Computed values

Crystal, Symmetry, Method, Plasma frequency [eV], Rms Fermi velocity [×10⁵ m/s], Resistivity times mean free path [×10⁻¹⁶ Ω m²], Lowest plasma frequency [eV], Highest plasma frequency [eV], Resistivity times mean free path along best axis [×10⁻¹⁶ Ω m²]
Ag1 Au2 Mg8, Immm, r2SCAN meta-GGA, 5.90, 9.42, 14.2, 5.31, 6.56, 11.8
Al3 Au1 Ir1 Ni1 Zr3, P-6, r2SCAN meta-GGA, 3.05, 5.00, 27.6, 0.69, 5.18, 9.62
Au1 C1 Ta1 Ti2, P4/mmm, r2SCAN meta-GGA, 2.90, 2.41, 16.6, 2.62, 3.39, 12.9
Cr3C2, R-3c, r2SCAN meta-GGA, 1.81, 1.48, 24.7, 1.66, 1.89, 23.8
CsAgScTe3, P21/m, r2SCAN+rVV10, 2.13, 4.68, 52.2, 0.21, 2.97, 27.1
Bi2 Nb1 Ti5, P-4m2, r2SCAN meta-GGA, 2.28, 2.70, 27.4, 2.20, 2.31, 27.3
Ti5Sn2, C2/m, r2SCAN meta-GGA, 1.55, 1.46, 34.0, 1.43, 1.67, 30.7
Ru6 Sc5 Ti1, Cmmm, r2SCAN meta-GGA, 6.44, 6.10, 7.86, 6.21, 6.73, 7.28
Ti3 V2 Zn1, P4/mmm, r2SCAN meta-GGA, 1.63, 2.29, 45.8, 1.62, 1.66, 42.9
Al1 Mg14 Si1, Amm2, r2SCAN meta-GGA, 5.07, 7.62, 15.4, 4.74, 5.36, 13.9
V1 Zn3 Zr4, P4/mmm, r2SCAN meta-GGA, 1.55, 2.59, 58.0, 1.31, 1.65, 52.5
Cu1 Zn7, P-6m2, r2SCAN meta-GGA, 7.76, 14.0, 11.9, 7.69, 7.88, 11.6
Al4 Mn2 Sc1, I4/mmm, r2SCAN meta-GGA, 2.97, 3.24, 19.0, 2.90, 3.12, 17.4
C4 Nb6 Rh1, Cmcm, r2SCAN meta-GGA, 3.11, 3.52, 19.1, 2.08, 4.30, 10.6
Mg3 Pt2 Rh1, P4/mmm, r2SCAN meta-GGA, 5.07, 7.44, 16.2, 5.01, 5.19, 15.1
Zr2V3Co, R-3m, r2SCAN meta-GGA, 2.71, 2.94, 20.7, 2.58, 2.94, 16.6
Mg2 Pd2 Sn1, Immm, r2SCAN meta-GGA, 5.80, 7.98, 12.7, 4.45, 7.21, 9.07
Y2Pd2In3, C2/m, r2SCAN meta-GGA, 3.95, 4.81, 16.5, 3.66, 4.20, 14.9
Cu3 Ga5 La2, P-4m2, r2SCAN meta-GGA, 4.75, 6.52, 15.0, 4.69, 4.78, 14.0
KRu2O6, P-31m, r2SCAN meta-GGA, 1.26, 2.14, 74.5, 0.11, 1.54, 49.8
Al1 C1 Ru1 Y2, P4/mmm, r2SCAN meta-GGA, 3.98, 5.18, 17.2, 3.66, 4.55, 13.6
D022 vanadium trialuminide, -, r2SCAN meta-GGA, 1.16, 1.95, 89.4, 1.09, 1.29, 66.9
Bi3 Sn1, Pmmn, r2SCAN+rVV10, 6.28, 10.6, 14.3, 3.96, 8.39, 9.06
In3 Mg1 Y2, Fmmm, r2SCAN meta-GGA, 3.33, 4.75, 23.1, 3.00, 3.57, 20.4